DFT results

DFT-PBE run on ZrTa2C3 (space group P-3m1) finished: density of states within about 0.4 eV of the Fermi energy = 0.295 states/eV per atom
GFN1-xTB (tight binding) run on lacunar spinel Nb₄GaSe₈, neutral Nb vacancy, 26-atom simulation cell finished: density of states within about 0.4 eV of the Fermi energy = 0.952 states/eV per atom